Calculations on the reaction O-Zr(NEtMe)3* + NH2 → O-Zr(NEtMe)2(NMeCHMe)* + NH3 (hydrogen abstraction by a radical; following O-H* + Zr(NEtMe)4 → O-Zr(NEtMe)3* + HNEtMe; the grafted Zr is bonded to one O and one OH of the surface) on α-cristobalite SiO2(101) with 4.9 single silanols per nm² (1.63 nm² cell) with r²SCAN+rVV10 (remark: not checked against measurements; depends by tenths of an eV on whether the radical is hydrogen-bonded; depends on whether the radical takes a hydrogen bond; the saddle may be that of another motion) yield an intrinsic activation energy (adsorbed state to transition state) of 0.00 eV, an E(TS) − E(separated reactants) of -0.16 eV, a reverse activation energy relative to the adsorbed products of 0.84 eV and an overall kinetic barrier (largest E$_{later}$ − E$_{earlier}$ over all pairs of states, counting desorption) of 0.22 eV.
With rev-vdW-DF2//r²SCAN+rVV10, we obtain for the reaction AsH2* → AsH* + H* (decomposition of an adsorbed fragment; the group's H moves to a surface Ge atom that is three or more bonds from its site, and its As atom bonds to a surface Ge atom that is two bonds from its site) at the two atoms of one dimer (Ge-AsH2 and Ge-H) on otherwise unpassivated Ge(001)-(2×1) (2.56 nm² surface cell) (remark: r2SCAN+rVV10 missed its lab check on barriers; a lower path may exist; other bonds change too; the saddle covers only part of the step) a ΔE‡ of 1.71 eV.
Calculations on the etch step (*Si)SiI3 + I(g) → *Si• + SiI4(g) (I• breaking the last Si-Si back bond; once the site has reacted with 2 HI) on Si(111) terminated with one H per outermost Si atom (1.15 nm² surface cell) with HSE06-D3(BJ)//r²SCAN+rVV10 (remark: this method missed its lab check on barriers; its electronic state is in doubt; other bonds change too; semilocal DFT tends to lower or remove radicals' barriers; the path was followed in a higher electronic state) yield a barrier height measured from the adsorbed state of 1.31 eV and a reverse activation energy from the adsorbed products of 2.54 eV.